We ran LDA on TiRhP (F-43m) and found that its shear modulus (Hill average) is 65.23 GPa, its Young's modulus (Hill average) is 176.5 GPa, its elastic constant C11 is 254.3 GPa, its elastic constant C12 is 171.9 GPa and its elastic constant C44 is 88.76 GPa.
We ran HSE06 on beta-ErH2 and found that its net moment is 0.91 μB per atom.
When Pb2SSe (P-4m2) is calculated with PBEsol, the lowest optical phonon at the zone centre (negative if imaginary) is -27.84 cm⁻¹.
We ran mBEEF on Al8In (I4/mmm) and found that its volume is 17.1 Å³ per atom.
When NaIrTe2 (R3m) is calculated with PBEsol on HSE06 bands+SOC, the electron mobility at 300 K (mean over directions) is 375.0 cm²/(V s), the electron mobility at 300 K (in the basal plane) is 425.1 cm²/(V s) and the electron mobility at 300 K (along c) is 274.8 cm²/(V s).
When CdZn5S4Te2 (P3m1) is calculated with WC, the volume is 23.4 Å³ per atom.
We ran PET-MAD-S 1.6+D3(BJ) (machine-learned potential) on InHSe (P-1) (remark: without LO-TO splitting) and found that its top optical phonon is 4340 cm⁻¹.
When ScPt2Ag (P4/mmm) is calculated with r²SCAN+SOC, the energy of formation is -0.78 eV per atom.